Calculated properties

| Compound | Space group | Theory | Result |
|---|---|---|---|
| CrRh5Zn4 | P4/mmm | r2SCAN meta-GGA | net spin moment 0.00 μ_B/atom |
| Li3IBr2 | Imm2 | r2SCAN+rVV10 | electron effective mass along c 0.38 m_0; electron effective mass along b 0.40 m_0; electron effective mass along the a axis 0.42 m_0 |
| tetragonal In3Pt12Ti | P4/mmm | r2SCAN meta-GGA | optical dielectric constant (real part, 633 nm) 2.2; optical dielectric constant (imaginary part, 633 nm) 45 |
| monoclinic C6H6CuN2O4 | C2/c | r2SCAN+rVV10 | modulus of the nitrogen nuclear quadrupole coupling e²Qq/h 3.08 MHz; highest N NQR frequency 2.44 MHz |
| TaAsTe | Immm | HSE06 hybrid DFT | calculated band gap in the presence of spin-orbit coupling 0.00 eV |
| rhombohedral Ga4Ni3Rh | R3 | r2SCAN meta-GGA | Ni 3d electron count per atom (filled states) 8.9; E_F-referenced center of mass of the occupied Ni 3d partial DOS -1.85 eV; Rh 4d electron count per atom (filled states) 8.4; E_F-referenced center of mass of the occupied Rh 4d partial DOS -2.79 eV; Ga 4s electron count per atom (filled states) 1.1; E_F-referenced center of mass of the occupied Ga 4s partial DOS -7.03 eV |
| rhombohedral AlMn2Pd4Sn | R-3m | r2SCAN meta-GGA | shortest Pd–Al distance 2.59 angstrom; shortest Mn–Pd distance 2.63 angstrom; shortest Pd–Sn distance 2.76 angstrom |
| Ca4MnTa3N8 | R-3m | r2SCAN meta-GGA | EFG tensor eigenvalue V_zz for Mn 2.60 ×10²¹ V/m²; EFG asymmetry parameter η at the Mn site 0.00; modulus of the manganese nuclear quadrupole coupling e²Qq/h 20.8 MHz; highest Mn NQR frequency 6.24 MHz; EFG tensor eigenvalue V_zz for Ta 13.5 ×10²¹ V/m²; EFG asymmetry parameter η at the Ta site 0.06 |
| rhombohedral BaLa2Ru | R3m | r2SCAN meta-GGA | Fermi-level density of states 0.44 per eV per atom |
| tetragonal Sn2Sr3 | P4/mbm | r2SCAN meta-GGA | unscreened plasma frequency 1.90 eV; root-mean-square Fermi velocity 2.93 ×10⁵ m/s; product of electrical resistivity ρ and carrier mean free path λ 48.3 ×10⁻¹⁶ Ω m²; smallest principal plasma frequency 1.11 eV; maximum plasma frequency 2.90 eV; best-axis ρλ 25.3 ×10⁻¹⁶ Ω m² |
| orthorhombic AlMg4Sr | Pmma | r2SCAN meta-GGA | shortest Mg–Al distance 2.74 angstrom; shortest Sr–Al distance 3.27 angstrom |
| La7ZnP2 | Pmc21 | r2SCAN+rVV10 | largest sphere-integrated spin magnetic moment 0.20 μB |
| monoclinic F7Pb2Rh | P21/c | r2SCAN meta-GGA | incompressibility 58 GPa |
| rhombohedral ILiPbSe | R3m | r2SCAN+rVV10 | basal-plane hole effective mass 1.1 m_0; hole eff. mass (c direction) 0.47 m_0 |
| rhombohedral CoLa2O6Zn | R-3 | r2SCAN+U | modulus of rigidity (G) 59.9 GPa; modulus of elasticity 161 GPa; Poisson's ratio ν 0.34; density ρ 7.13 g cm⁻³; K 172 GPa; universal anisotropy factor A_U 0.53 |
| tetragonal Mo8W | I4/mmm | r2SCAN meta-GGA | (ρλ)_max (worst transport axis) 7.22 ×10⁻¹⁶ Ω m² |
| orthorhombic InS4SiTl | Pnma | r2SCAN+rVV10 | average Bader charge of Tl 0.69 e; average Bader charge of In 1.31 e; average Bader charge of Si 2.68 e; average Bader charge of S -1.17 e |
| tetragonal F3OSb | P42/mnm | r2SCAN+rVV10 shifted to the HSE06 gap | direct optical absorption onset E_onset at 1 μm⁻¹ 4.45 eV; calculated onset energy in excess of the band gap E_g 0.30 eV; direct optical absorption onset E_onset at 10 μm⁻¹ 6.03 eV; direct-transition absorption coefficient α(589 nm) 0.00 per μm; photovoltaic efficiency limit of a 0.5 μm film from direct optical transitions 0.0 % |
| tetragonal Ga3InPt4Sr2 | P-4m2 | r2SCAN meta-GGA | average Bader charge of Sr 1.45 e; average Bader charge of Pt -1.22 e; average Bader charge of In 0.54 e; average Bader charge of Ga 0.48 e |
| cubic Ba2BiGaO6 | Fm-3m | r2SCAN meta-GGA | modulus of rigidity (G) 80.9 GPa; modulus of elasticity 203 GPa; Poisson's ratio ν 0.25; density ρ 7.75 g cm⁻³; K 137 GPa; universal anisotropy factor A_U 0.32 |
| CaLaCu4 | Immm | r2SCAN meta-GGA | PDOS(E_F) of calcium 3d orbitals per eV per atom of Ca 0.46; PDOS(E_F) of lanthanum 5d orbitals per eV per atom of La 1.30; PDOS(E_F) of lanthanum 4f orbitals per eV per atom of La 0.12; PDOS(E_F) of copper 3d orbitals per eV per atom of Cu 0.071 |
| rhombohedral CaSb2Zr | R-3m | r2SCAN+rVV10 | mean interband ε″ (800–2500 nm) 17 |
| rhombohedral ordered SrTe0.5S0.5 | R-3m | r2SCAN+rVV10 | m*_DOS (electrons) 0.98 m_0; electron effective density of states (Nc) at 300 K 2.4e+19 per cm³; energy separation between the two lowest conduction bands 2.30 eV; hole mass 0.74 m_0; hole DOS effective mass 1.2 m_0; effective density of states in the valence band at 300 K 3.4e+19 per cm³ |
| hexagonal Ba4NiRh2Zn | P-6m2 | r2SCAN+rVV10 | net spin moment 0.00 μ_B/atom |
| tetragonal Ru5Ta4Zr | P4/mmm | r2SCAN meta-GGA | reflectivity (450 nm) 54 %; reflectivity (550 nm) 51 %; reflectivity (633 nm) 50 %; reflectivity (650 nm) 50 % |
| Sr3Ga2N4 | C2/c | r2SCAN meta-GGA | K/μ 1.78; longitudinal elastic wave velocity (v_l) 5.64 km s⁻¹; transverse acoustic velocity 3.20 km s⁻¹; average sound velocity 3.55 km s⁻¹; Debye temperature θ_D 423 K; minimal lattice thermal conductivity (k_min) 1.1 W/m-K |
| NiAs-type beryllium telluride | P63/mmc | r2SCAN meta-GGA | Te 5s electron count per atom (filled states) 1.6; E_F-referenced center of mass of the occupied Te 5s partial DOS -11.35 eV; Te 5p electron count per atom (filled states) 4.1; E_F-referenced center of mass of the occupied Te 5p partial DOS -3.24 eV |
| monoclinic AsTe3Zr3 | P21/m | r2SCAN+rVV10 | mean Zr Bader volume 15.3 Å^3; mean As Bader volume 26.2 Å^3; mean Te Bader volume 36.5 Å^3 |
| triclinic Cu3F5O | P1 | r2SCAN meta-GGA | net spin moment 0.11 μ_B/atom |
| hexagonal ErTlZn | P63/mmc | r2SCAN meta-GGA | Tl 6p electron count per atom (filled states) 3.0; E_F-referenced center of mass of the occupied Tl 6p partial DOS -2.38 eV |
| hexagonal Al2Pt3Sr | P6/mmm | r2SCAN meta-GGA | imaginary dielectric function ε_2 (interband only) at 0.5 eV 51; imaginary dielectric function ε_2 (interband only) at 0.75 eV 69; imaginary dielectric function ε_2 (interband only) at 1 eV 31; imaginary dielectric function ε_2 (interband only) at 1.25 eV 22; imaginary dielectric function ε_2 (interband only) at 1.5 eV 18; imaginary dielectric function ε_2 (interband only) at 2 eV 10 |
| Mn2InGaO6 | R3 | r2SCAN+U | basal-plane hole effective mass 1.4 m_0; hole eff. mass (c direction) 1.6 m_0 |